Simulation summary

Within optB88-vdW, the (001) surface of LaCrS3 (Pnma) (19.4 Å film) (remark: doubtful: the gap is so narrow that the bands may be crossed or inverted) is found to have a theoretical bandgap energy of 0.1 eV.